Relaxed structures from a DFT study of these cases:
- Mg on Ga's site with added H near the interface of Al2O3 on GaN(0001)
- Mg on Ga's site near the interface of Al2O3 on GaN(0001)

They can include metastable forms and reference structures, such as a clean host or a free molecule. Learned potentials proposed many of the starting structures, and made any amorphous part.

A periodic cell (Al52Ga74H5MgN75O79), relaxed in r2SCAN:
286
Lattice="11.4785 0 0 -0.4415 11.47 0 -0.3313 -0.3754 23.6772" pbc="T T T"
N 7.858 5.497 0.037
N 0.79 10.088 0.032
N 8.741 2.457 0.112
N 2.526 4.012 0.072
N 10.951 4.786 0.118
N 6.957 8.554 0.148
N 6.536 0.175 0.226
N 0.334 1.69 0.187
N 4.741 6.266 0.168
N 3.898 9.366 0.185
N 1.679 7.065 0.253
N 10.039 7.834 0.301
N 9.15 10.889 0.286
Ga 5.157 1.485 0.673
Ga 2.155 2.201 0.701
Ga 7.356 3.739 0.679
Ga 2.54 10.631 0.743
Ga 10.475 3.012 0.773
Ga 4.308 4.472 0.757
Ga 1.22 5.247 0.802
Ga 9.575 6.002 0.808
Ga 6.551 6.751 0.774
Ga 3.475 7.575 0.824
Ga 0.339 8.36 0.839
Ga 5.664 9.831 0.823
Ga 10.963 11.34 0.797
Ga 8.297 0.734 0.854
Ga 8.678 9.084 0.892
N 5.184 1.453 2.657
N 2.111 2.215 2.667
N 10.502 2.982 2.72
N 7.395 3.738 2.672
N 4.305 4.499 2.713
N 1.227 5.273 2.741
N 6.529 6.795 2.729
N 2.539 10.633 2.703
N 10.954 11.384 2.735
N 8.287 0.701 2.776
N 9.612 6.022 2.753
N 3.435 7.571 2.756
N 0.353 8.339 2.768
N 8.722 9.099 2.808
N 5.648 9.864 2.756
Ga 3.43 0.948 3.34
Ga 5.639 3.225 3.335
Ga 6.507 0.194 3.366
Ga 0.353 1.707 3.36
Ga 8.727 2.494 3.372
Ga 2.546 3.988 3.366
Ga 10.943 4.759 3.393
Ga 7.84 5.509 3.364
Ga 4.762 6.283 3.363
Ga 1.671 7.054 3.401
Ga 10.059 7.811 3.396
Ga 6.955 8.578 3.407
Ga 3.868 9.368 3.371
Ga 0.795 10.122 3.404
Ga 9.179 10.893 3.399
N 6.519 0.196 5.311
N 3.423 0.954 5.295
N 0.349 1.709 5.314
N 8.742 2.485 5.325
N 5.643 3.24 5.292
N 2.539 4 5.322
N 10.946 4.764 5.344
N 7.851 5.531 5.311
N 4.76 6.304 5.313
N 1.665 7.056 5.344
N 10.065 7.82 5.34
N 6.968 8.601 5.344
N 3.869 9.371 5.316
N 0.785 10.119 5.341
N 9.186 10.894 5.34
Ga 5.186 1.461 5.944
Ga 4.314 4.515 5.931
Ga 11.392 -0.07 5.992
Ga 8.292 0.693 5.959
Ga 2.104 2.217 5.975
Ga 10.511 2.978 5.982
Ga 7.408 3.753 5.95
Ga 1.225 5.279 6.001
Ga 9.613 6.039 5.974
Ga 6.533 6.81 5.953
Ga 3.432 7.584 5.956
Ga 0.345 8.337 6.002
Ga 8.75 9.104 5.979
Ga 5.636 9.882 5.958
Ga 2.546 10.644 5.97
N -0.076 -0.071 7.937
N 8.298 0.688 7.907
N 5.178 1.469 7.887
N 2.098 2.223 7.936
N 10.52 2.973 7.945
N 7.414 3.758 7.895
N 4.313 4.532 7.877
N 9.61 6.036 7.919
N 6.548 6.834 7.894
N 3.434 7.598 7.899
N 0.349 8.337 7.944
N 8.771 9.11 7.92
N 5.64 9.9 7.9
N 2.543 10.653 7.907
N 1.218 5.285 7.975
Ga 6.518 0.221 8.542
Ga 8.734 2.47 8.532
Ga 5.637 3.249 8.495
Ga 2.57 3.999 8.546
Ga 4.775 6.327 8.489
Ga 6.989 8.638 8.518
Ga 3.868 9.391 8.536
Ga 3.425 0.95 8.576
Ga 0.35 1.684 8.627
Ga 10.902 4.77 8.581
Ga 7.846 5.546 8.558
Ga 1.683 7.099 8.607
Ga 10.072 7.808 8.622
Ga 0.798 10.113 8.628
Ga 9.201 10.895 8.576
N 5.631 3.268 10.422
N 4.81 6.344 10.413
N 6.5 0.275 10.487
N 3.414 0.971 10.53
N 8.733 2.477 10.468
N 2.593 4.002 10.531
N 7.805 5.536 10.518
N 10.021 7.761 10.537
N 6.988 8.697 10.451
N 3.866 9.415 10.477
N 0.831 10.12 10.539
N 9.22 10.911 10.526
N 0.342 1.674 10.627
N 10.88 4.767 10.588
N 1.752 7.042 10.557
Ga 1.215 5.289 10.92
Ga 7.386 3.736 11.047
Ga 4.392 4.582 11.031
Ga 5.639 9.953 11.045
Ga 5.158 1.534 11.149
Ga 10.463 2.942 11.122
Ga 6.534 6.902 11.065
Ga 3.503 7.618 11.067
Ga 8.793 9.119 11.086
Ga 8.288 0.688 11.162
Ga 2.118 2.229 11.193
Ga 2.531 10.654 11.181
Ga 9.52 6.065 11.255
Ga -0.487 11.28 11.268
Mg 0.353 8.291 11.431
H 8.316 0.676 12.698
O 6.621 7.41 12.844
O 4.815 1.877 12.942
O 7.28 3.365 12.873
O 4.748 4.75 12.911
O 1.205 5.02 12.9
O 3.983 7.579 12.862
O 9.12 8.984 12.938
O 5.396 10.061 12.876
H 2.136 4.772 13.005
O 1.821 2.505 13.063
O 10.342 2.951 13.068
O 8.997 6.118 13.129
O -0.211 10.681 13.085
O 2.573 10.886 13.092
O 0.235 7.807 13.405
Al 5.581 3.265 13.744
Al 8.188 7.694 13.661
Al 0.399 3.502 13.841
Al 5.364 8.458 13.796
Al 8.671 2.864 13.877
Al 4.176 6.141 13.852
Al 4.191 10.931 13.901
Al 10.618 9.203 14.083
Al 0.83 6.427 14.292
Al 1.14 11.181 14.296
Al 2.8 2.409 14.565
O -0.374 5.064 14.716
O 2.595 6.119 14.659
O 8.613 1.301 14.763
Al 9.287 5.689 14.879
O 6.997 8.641 14.866
O 5.486 0.483 15.048
O 4.116 3.534 15.012
O 4.275 9.446 14.956
O 0.376 0.862 15.103
O 5.134 6.886 15.084
O 9.591 7.565 15.12
O 6.624 2.957 15.236
O 8.918 3.981 15.183
O 2.978 0.778 15.268
O 0.743 9.727 15.283
O 9.478 10.238 15.264
Al 10.127 0.511 15.357
O 1.329 3.186 15.392
Al 6.989 1.161 15.614
O 7.543 5.924 15.752
Al 7.979 9.651 15.964
Al 6.536 7.34 16.148
Al 7.431 4.192 16.311
O 0.805 6.485 16.3
Al 2.558 6.497 16.392
Al 4.454 0.846 16.525
Al -0.118 4.991 16.525
Al 0.612 1.964 16.649
Al 4.089 9.172 16.644
O 7.228 11.084 16.571
Al 4.328 3.933 16.733
O 10.309 1.461 16.832
O 2.603 8.204 16.834
Al 1.014 9.144 16.893
O 9.844 5.797 16.991
Al 9.615 7.571 16.997
O 7.987 8.283 17.107
O 6.123 1.436 17.235
O 3.788 2.365 17.336
O 5.897 4.491 17.386
O 3.198 5.205 17.39
O 5.337 8.072 17.355
O 10.83 8.796 17.443
O 0.033 3.574 17.53
O 3.954 10.747 17.468
O 8.503 3.813 17.779
Al 9.525 2.432 18.044
Al 7.118 0.352 18.094
O 1.459 1.348 18.101
O 1.563 9.85 18.488
Al 9.072 5.339 18.704
O 8.477 1.161 18.769
O 9.674 7.202 19.019
Al 3.358 2.336 19.052
Al 5.061 7.673 19.064
Al 10.257 9.265 19.104
Al 1.515 -0.028 19.209
Al 5.89 4.639 19.211
Al 2.899 5.327 19.349
O 1.605 6.631 19.334
O 8.67 10.096 19.336
O 5.886 10.77 19.259
O -0.644 10.984 19.293
Al 0.307 3.452 19.395
O 2.142 3.667 19.359
O 4.623 6.003 19.394
O 3.726 8.79 19.426
Al 4.067 10.634 19.366
O 10.555 2.177 19.496
O 10.691 4.937 19.502
O 3.382 0.599 19.606
Al 1.92 8.432 19.644
Al 9.855 0.471 19.68
O 4.838 3.262 19.701
O 7.534 5.2 19.707
Al -0.236 6.657 19.847
O 6.489 8.073 19.939
Al 7.105 9.666 19.862
O 0.098 8.488 20.089
O 1.565 -0.293 21.134
O 0.531 3.603 21.314
O 3.012 5.167 21.284
O 3.953 10.607 21.321
O 9.319 0.615 21.41
O 6.732 2.073 21.354
O 3.393 2.29 21.528
O 5.794 4.782 21.53
O 2.025 8.617 21.464
Al 5.251 2.939 21.584
O 8.954 3.849 21.582
O 10.782 6.319 21.582
O 7.234 9.749 21.63
Al 3.15 0.452 21.679
Al 7.597 5.129 21.659
O 8.017 6.917 21.728
O 4.819 7.637 21.739
O 10.014 9.256 21.744
Al 0.462 9.579 21.768
Al 8.349 2.124 21.905
Al 2.228 3.653 21.864
Al 10.601 4.51 21.911
Al 6.623 8.061 21.893
Al 4.459 5.897 21.988
Al 3.648 8.99 22.012
Al 8.753 10.469 22.15
Al 9.618 7.524 22.159
H -0.019 1.297 22.843
H 6.243 -0.226 22.882
H 1.345 6.719 22.91
N 3.088 0.516 23.644
N 5.256 2.869 23.646

A periodic cell (Al52Ga74H5MgN75O79), relaxed in HSE06:
286
Lattice="11.4785 0 0 -0.4415 11.47 0 -0.3313 -0.3754 23.6772" pbc="T T T"
N 7.863 5.503 0.04
N 0.797 10.097 0.038
N 8.742 2.462 0.114
N 2.526 4.01 0.089
N 10.959 4.791 0.13
N 6.541 0.179 0.238
N 0.339 1.695 0.199
N 4.752 6.271 0.163
N 6.965 8.561 0.152
N 3.908 9.372 0.189
N 1.687 7.069 0.255
N 10.05 7.838 0.282
N 9.159 10.896 0.279
Ga 5.163 1.491 0.683
Ga 2.161 2.199 0.713
Ga 7.357 3.744 0.679
Ga 10.476 3.014 0.777
Ga 4.315 4.476 0.754
Ga 1.228 5.251 0.809
Ga 9.579 6.012 0.802
Ga 6.557 6.757 0.773
Ga 3.485 7.579 0.82
Ga 0.345 8.365 0.833
Ga 5.672 9.835 0.832
Ga 2.548 10.633 0.75
Ga 10.968 11.345 0.802
Ga 8.303 0.736 0.854
Ga 8.689 9.089 0.882
N 5.187 1.453 2.67
N 2.114 2.212 2.679
N 10.501 2.982 2.725
N 7.396 3.738 2.678
N 4.309 4.501 2.716
N 1.229 5.273 2.747
N 9.612 6.026 2.75
N 6.53 6.797 2.732
N 2.542 10.631 2.712
N 10.954 11.384 2.741
N 8.288 0.701 2.779
N 3.439 7.572 2.756
N 0.354 8.341 2.765
N 8.723 9.1 2.803
N 5.65 9.865 2.765
Ga 3.434 0.946 3.349
Ga 5.64 3.226 3.339
Ga 6.509 0.195 3.374
Ga 0.354 1.708 3.363
Ga 8.726 2.493 3.377
Ga 2.55 3.987 3.367
Ga 10.941 4.76 3.387
Ga 7.841 5.509 3.364
Ga 4.763 6.283 3.364
Ga 1.673 7.056 3.397
Ga 10.059 7.813 3.392
Ga 6.957 8.578 3.409
Ga 3.871 9.366 3.377
Ga 0.796 10.121 3.405
Ga 9.178 10.893 3.4
N 6.515 0.192 5.322
N 3.425 0.949 5.306
N 0.347 1.706 5.317
N 8.735 2.478 5.333
N 5.641 3.234 5.301
N 2.541 3.994 5.324
N 10.941 4.76 5.336
N 7.846 5.526 5.314
N 4.757 6.3 5.318
N 1.662 7.054 5.34
N 10.06 7.818 5.337
N 6.963 8.598 5.35
N 3.868 9.366 5.327
N 0.783 10.116 5.344
N 9.177 10.892 5.344
Ga 4.314 4.51 5.936
Ga 11.385 -0.074 5.987
Ga 8.283 0.689 5.973
Ga 5.186 1.457 5.957
Ga 2.103 2.212 5.977
Ga 10.506 2.976 5.978
Ga 7.403 3.748 5.958
Ga 1.221 5.272 5.987
Ga 9.611 6.034 5.968
Ga 6.53 6.806 5.955
Ga 3.427 7.578 5.958
Ga 0.34 8.331 5.996
Ga 8.744 9.101 5.978
Ga 5.634 9.881 5.97
Ga 2.544 10.64 5.973
N -0.089 -0.08 7.931
N 8.278 0.679 7.931
N 5.175 1.462 7.908
N 2.096 2.213 7.94
N 10.512 2.967 7.936
N 7.405 3.749 7.91
N 4.314 4.523 7.885
N 1.211 5.27 7.949
N 9.605 6.026 7.91
N 6.541 6.827 7.9
N 3.421 7.586 7.906
N 0.338 8.327 7.938
N 8.756 9.104 7.919
N 5.63 9.9 7.922
N 2.539 10.647 7.915
Ga 8.736 2.463 8.536
Ga 5.63 3.241 8.516
Ga 2.56 3.999 8.543
Ga 4.768 6.318 8.484
Ga 6.979 8.631 8.524
Ga 3.858 9.379 8.534
Ga 6.5 0.217 8.589
Ga 3.422 0.943 8.583
Ga 0.338 1.678 8.612
Ga 10.905 4.764 8.581
Ga 7.846 5.54 8.556
Ga 1.656 7.067 8.595
Ga 10.057 7.798 8.607
Ga 0.786 10.105 8.612
Ga 9.19 10.886 8.577
N 4.796 6.344 10.421
N 8.739 2.465 10.474
N 5.626 3.258 10.457
N 2.6 3.99 10.506
N 7.803 5.525 10.52
N 1.718 7.005 10.543
N 9.993 7.749 10.518
N 6.971 8.684 10.458
N 3.848 9.381 10.49
N 0.819 10.119 10.521
N 9.203 10.896 10.528
N 6.457 0.271 10.568
N 3.41 0.955 10.55
N 0.325 1.661 10.601
N 10.88 4.759 10.56
Ga 7.397 3.724 11.037
Ga 1.226 5.242 11.027
Ga 3.457 7.575 10.98
Ga 10.476 2.95 11.126
Ga 4.372 4.58 11.052
Ga 6.53 6.88 11.062
Ga 8.776 9.104 11.085
Ga 5.621 9.919 11.078
Ga 8.286 0.683 11.173
Ga 5.104 1.562 11.217
Ga 2.097 2.228 11.152
Ga 2.516 10.635 11.171
Ga 9.531 6.047 11.25
Ga -0.5 11.277 11.256
Mg 0.319 8.287 11.363
H 8.351 0.676 12.716
O 6.585 7.367 12.842
O 7.338 3.333 12.872
O 4.875 4.851 12.864
O 1.125 5.012 12.875
O 9.087 8.951 12.931
O 5.317 9.895 12.903
O 4.628 2.128 13.045
O 1.839 2.429 12.993
O 3.767 7.451 12.954
O 10.422 2.988 13.076
O 9.029 6.112 13.142
O -0.217 10.67 13.067
O 2.582 10.797 13.09
O 0.247 7.833 13.337
H 3.062 7.93 13.414
Al 5.685 3.406 13.711
Al 8.169 7.653 13.664
Al 0.557 3.532 13.783
Al 8.774 2.876 13.86
Al 5.379 8.313 13.871
Al 0.797 6.327 14.006
Al 4.161 10.785 13.962
Al 4.038 5.778 14.141
Al 10.6 9.184 14.067
Al 1.134 11.171 14.27
Al 3.008 2.424 14.352
O 8.656 1.331 14.765
O 2.409 6.232 14.825
O -0.319 5.185 14.866
Al 9.311 5.71 14.925
O 6.976 8.589 14.876
O 5.551 0.414 14.954
O 4.09 3.949 14.968
O 4.219 9.319 14.986
O 0.416 0.828 15.097
O 5.105 6.82 15.062
O 9.598 7.599 15.131
O 3.092 0.799 15.177
O 6.565 2.975 15.244
O 8.929 3.988 15.172
O 9.473 10.233 15.214
O 1.464 3.133 15.313
O 0.758 9.714 15.274
Al 10.162 0.492 15.359
Al 7.02 1.146 15.56
O 7.51 5.907 15.674
Al 8 9.607 15.941
Al 6.521 7.294 16.165
Al 7.449 4.192 16.307
Al 4.507 0.833 16.457
O 7.271 11.062 16.528
Al 0.691 1.98 16.573
Al 2.357 6.495 16.581
Al 4.354 4.029 16.747
Al -0.201 5.041 16.656
Al 4.049 9.126 16.696
O 10.386 1.41 16.831
O 2.544 8.217 16.889
Al 0.974 9.17 16.912
O 9.69 5.797 16.969
O 0.693 6.463 16.962
Al 9.624 7.586 17.046
O 7.968 8.257 17.105
O 6.154 1.391 17.169
O 3.855 2.404 17.21
O 5.931 4.539 17.406
O 5.314 8.024 17.361
O 10.768 8.903 17.436
O 3.97 10.748 17.433
O 0.002 3.521 17.484
O 3.231 5.248 17.459
O 8.514 3.781 17.774
Al 7.171 0.338 18.045
Al 9.603 2.436 17.995
O 1.564 1.395 18.08
O 1.56 9.881 18.495
O 8.518 1.166 18.718
Al 9.058 5.329 18.7
Al 3.286 2.319 18.898
O 9.706 7.209 18.992
Al 5.069 7.679 19.088
Al 10.284 9.316 19.12
Al 1.543 0.002 19.213
Al 5.889 4.639 19.239
O 5.913 10.789 19.229
O 2.133 3.671 19.335
O -0.621 11.034 19.31
Al 0.315 3.468 19.381
O 10.721 4.953 19.418
Al 2.934 5.314 19.401
O 3.747 8.826 19.41
O 8.692 10.12 19.367
Al 4.092 10.666 19.35
O 10.578 2.19 19.493
O 4.651 6.018 19.458
O 1.687 6.647 19.477
O 3.408 0.624 19.583
Al 9.864 0.503 19.678
O 4.785 3.275 19.66
O 7.546 5.193 19.715
Al 1.943 8.454 19.654
Al -0.19 6.661 19.798
O 6.499 8.103 19.945
Al 7.118 9.691 19.87
O 0.117 8.5 20.073
O 1.588 -0.262 21.137
O 6.733 2.108 21.343
O 0.542 3.632 21.308
O 3.048 5.125 21.311
O 3.976 10.632 21.315
O 9.314 0.635 21.406
O 5.808 4.772 21.518
O 10.775 6.31 21.539
O 2.041 8.67 21.468
O 3.411 2.286 21.576
Al 5.23 2.941 21.56
O 8.972 3.858 21.589
O 7.245 9.763 21.637
Al 3.17 0.467 21.689
Al 7.609 5.13 21.661
O 8.021 6.924 21.727
O 4.827 7.653 21.742
O 10.035 9.269 21.737
Al 0.482 9.608 21.77
Al 8.343 2.14 21.907
Al 2.238 3.637 21.881
Al 10.614 4.519 21.929
Al 6.634 8.075 21.896
Al 4.481 5.9 21.977
Al 3.665 9.018 22.014
Al 9.633 7.527 22.134
Al 8.769 10.482 22.139
H 6.245 -0.226 22.896
H -0.012 1.301 22.857
H 1.352 6.717 22.914
N 3.096 0.516 23.661
N 5.263 2.872 23.657

A periodic cell (Al52Ga74H5MgN75O79), relaxed in HSE06:
286
Lattice="11.4785 0 0 -0.4415 11.47 0 -0.3313 -0.3754 23.6772" pbc="T T T"
N 7.867 5.505 0.041
N 0.796 10.097 0.04
N 8.745 2.464 0.115
N 2.529 4.012 0.077
N 10.96 4.791 0.13
N 6.543 0.18 0.234
N 0.339 1.695 0.196
N 4.752 6.274 0.17
N 6.967 8.562 0.151
N 3.909 9.373 0.188
N 1.687 7.069 0.253
N 10.051 7.839 0.286
N 9.16 10.895 0.281
Ga 5.164 1.492 0.677
Ga 2.16 2.202 0.706
Ga 7.36 3.746 0.678
Ga 2.549 10.636 0.744
Ga 10.479 3.015 0.777
Ga 4.314 4.477 0.753
Ga 1.23 5.251 0.806
Ga 9.581 6.012 0.806
Ga 6.559 6.758 0.774
Ga 3.483 7.581 0.82
Ga 0.346 8.364 0.835
Ga 5.673 9.836 0.829
Ga 10.969 11.346 0.803
Ga 8.304 0.737 0.853
Ga 8.69 9.089 0.884
N 5.186 1.452 2.662
N 2.113 2.211 2.671
N 10.502 2.981 2.723
N 7.397 3.737 2.673
N 4.307 4.498 2.711
N 1.229 5.271 2.744
N 6.531 6.794 2.73
N 2.541 10.631 2.704
N 10.954 11.383 2.741
N 8.29 0.7 2.776
N 9.614 6.024 2.752
N 3.437 7.57 2.752
N 0.354 8.338 2.766
N 8.725 9.097 2.804
N 5.65 9.862 2.761
Ga 3.432 0.946 3.342
Ga 5.641 3.225 3.335
Ga 6.508 0.194 3.366
Ga 0.354 1.707 3.361
Ga 8.727 2.493 3.373
Ga 2.549 3.985 3.364
Ga 10.943 4.758 3.391
Ga 7.842 5.506 3.362
Ga 4.762 6.281 3.358
Ga 1.673 7.052 3.397
Ga 10.06 7.811 3.394
Ga 6.958 8.575 3.405
Ga 3.869 9.364 3.369
Ga 0.797 10.119 3.402
Ga 9.179 10.89 3.399
N 6.515 0.189 5.311
N 3.422 0.945 5.296
N 0.345 1.702 5.313
N 8.738 2.477 5.326
N 5.642 3.232 5.293
N 2.538 3.99 5.318
N 10.941 4.754 5.34
N 7.848 5.52 5.311
N 4.755 6.294 5.308
N 1.661 7.048 5.338
N 10.061 7.813 5.34
N 6.963 8.591 5.346
N 3.863 9.36 5.314
N 0.782 10.11 5.34
N 9.18 10.885 5.343
Ga 5.183 1.455 5.945
Ga 4.31 4.505 5.929
Ga 6.526 6.795 5.946
Ga 5.627 9.876 5.949
Ga 11.39 -0.077 5.983
Ga 8.285 0.688 5.957
Ga 2.101 2.208 5.975
Ga 10.507 2.97 5.982
Ga 7.404 3.743 5.955
Ga 1.223 5.268 5.993
Ga 9.61 6.029 5.97
Ga 3.427 7.572 5.954
Ga 0.344 8.326 5.998
Ga 8.744 9.094 5.975
Ga 2.544 10.636 5.967
N -0.082 -0.083 7.928
N 8.284 0.677 7.91
N 5.173 1.459 7.889
N 2.09 2.205 7.933
N 10.511 2.957 7.943
N 7.409 3.743 7.905
N 4.306 4.514 7.871
N 9.603 6.021 7.915
N 6.533 6.809 7.888
N 3.422 7.577 7.895
N 0.344 8.32 7.942
N 8.753 9.093 7.925
N 5.62 9.89 7.893
N 2.536 10.639 7.904
N 1.211 5.264 7.955
Ga 6.503 0.206 8.544
Ga 8.732 2.456 8.541
Ga 5.627 3.24 8.504
Ga 2.56 3.985 8.546
Ga 4.757 6.303 8.489
Ga 6.953 8.615 8.485
Ga 3.85 9.367 8.532
Ga 9.195 10.89 8.547
Ga 3.419 0.936 8.575
Ga 0.343 1.672 8.627
Ga 10.906 4.755 8.58
Ga 7.84 5.532 8.558
Ga 1.671 7.062 8.61
Ga 10.071 7.787 8.599
Ga 0.791 10.101 8.615
N 5.625 3.259 10.432
N 4.785 6.316 10.412
N 6.933 8.665 10.422
N 6.48 0.252 10.496
N 3.413 0.948 10.528
N 8.732 2.446 10.488
N 2.592 3.968 10.508
N 7.8 5.523 10.526
N 1.727 7 10.549
N 9.998 7.75 10.535
N 3.84 9.378 10.473
N 0.823 10.113 10.526
N 9.212 10.881 10.505
N 0.329 1.65 10.628
N 10.87 4.752 10.558
Ga 8.735 9.084 10.917
Ga 7.382 3.716 11.045
Ga 1.228 5.236 11.008
Ga 5.598 9.93 11.046
Ga 8.274 0.659 11.146
Ga 10.47 2.942 11.136
Ga 4.364 4.559 11.064
Ga 6.5 6.866 11.061
Ga 3.468 7.577 11.069
Ga 5.143 1.53 11.16
Ga 2.116 2.212 11.186
Ga 9.526 6.037 11.241
Ga 2.525 10.635 11.173
Ga -0.493 11.256 11.263
Mg 0.345 8.288 11.378
H 8.328 0.495 12.693
O 6.562 7.396 12.834
O 7.314 3.358 12.872
O 4.763 4.768 12.924
O 1.097 5.007 12.85
O 3.873 7.506 12.884
O 8.925 9.05 12.905
O 5.333 10.007 12.876
O 4.805 1.916 12.952
O 1.843 2.431 13.04
O 10.391 2.999 13.084
O 9.043 6.196 13.143
O -0.241 10.613 13.098
O 2.555 10.853 13.084
H 8.594 9.905 13.217
O 0.207 7.818 13.344
Al 5.602 3.299 13.742
Al 8.078 7.622 13.716
Al 0.52 3.556 13.778
Al 5.26 8.394 13.793
Al 8.724 2.916 13.881
Al 4.036 6.073 13.911
Al 4.161 10.919 13.931
Al 0.854 6.334 13.978
Al 10.734 9.14 14.226
Al 1.142 11.155 14.285
Al 2.854 2.395 14.517
O 8.65 1.336 14.733
O 2.452 6.168 14.783
O -0.292 5.219 14.854
Al 9.367 5.754 14.916
O 6.972 8.643 14.861
O 5.539 0.467 15.023
O 4.131 3.574 15.008
O 4.239 9.435 14.969
O 0.404 0.791 15.13
O 5.082 6.882 15.057
O 9.63 7.671 15.123
O 3.048 0.748 15.223
O 6.658 2.986 15.228
O 8.961 4.044 15.166
O 9.426 10.248 15.162
Al 10.14 0.512 15.349
O 0.736 9.675 15.3
O 1.366 3.132 15.352
Al 7.024 1.186 15.591
O 7.531 5.98 15.625
Al 7.975 9.636 15.971
Al 6.486 7.335 16.128
Al 7.468 4.242 16.276
Al 4.501 0.841 16.505
Al 2.429 6.483 16.523
Al 0.633 1.964 16.619
Al -0.162 5.062 16.648
O 7.284 11.105 16.558
Al 4.355 3.954 16.732
Al 4.066 9.164 16.657
O 10.333 1.434 16.825
O 0.754 6.487 16.915
O 2.588 8.213 16.857
Al 0.994 9.104 16.938
O 9.723 5.834 16.951
Al 9.611 7.611 17.061
O 7.961 8.277 17.103
O 6.156 1.435 17.206
O 3.829 2.365 17.305
O 5.934 4.538 17.365
O 3.243 5.209 17.426
O 5.323 8.066 17.353
O 10.766 8.912 17.446
O -0.016 3.541 17.502
O 3.975 10.753 17.464
O 8.518 3.824 17.759
Al 9.584 2.465 18.014
Al 7.161 0.372 18.077
O 1.495 1.374 18.097
O 1.56 9.856 18.502
O 8.509 1.197 18.75
Al 9.067 5.35 18.698
Al 3.337 2.337 19
O 9.7 7.215 18.996
Al 5.071 7.691 19.072
Al 10.279 9.32 19.138
Al 1.535 -0.009 19.213
Al 5.903 4.654 19.199
O 5.911 10.803 19.247
O -0.627 11.028 19.332
Al 0.319 3.47 19.383
O 2.143 3.673 19.351
O 10.723 4.965 19.422
Al 2.94 5.32 19.38
O 4.658 6.022 19.42
O 3.746 8.82 19.436
O 8.684 10.128 19.357
Al 4.091 10.659 19.362
O 10.571 2.203 19.501
O 1.685 6.645 19.47
O 3.395 0.612 19.6
Al 9.864 0.515 19.685
O 4.823 3.291 19.678
O 7.546 5.205 19.706
Al 1.947 8.446 19.672
Al -0.19 6.664 19.812
O 6.496 8.109 19.942
Al 7.115 9.698 19.872
O 0.115 8.495 20.081
O 1.587 -0.271 21.142
O 6.739 2.109 21.35
O 0.542 3.64 21.307
O 3.059 5.136 21.301
O 3.977 10.631 21.323
O 9.318 0.637 21.413
O 3.411 2.294 21.542
O 5.814 4.788 21.536
O 10.774 6.314 21.547
O 2.038 8.661 21.481
Al 5.25 2.959 21.574
O 8.971 3.864 21.587
O 7.247 9.764 21.638
Al 3.168 0.465 21.684
Al 7.61 5.137 21.662
O 8.023 6.928 21.724
O 4.831 7.651 21.744
O 10.031 9.269 21.733
Al 0.48 9.607 21.777
Al 8.349 2.144 21.909
Al 2.24 3.65 21.868
Al 10.613 4.522 21.932
Al 6.634 8.076 21.894
Al 4.484 5.904 21.989
Al 3.666 9.014 22.013
Al 9.632 7.53 22.14
Al 8.769 10.484 22.142
H 6.248 -0.226 22.893
H -0.015 1.299 22.854
H 1.351 6.721 22.913
N 3.097 0.522 23.652
N 5.263 2.875 23.652
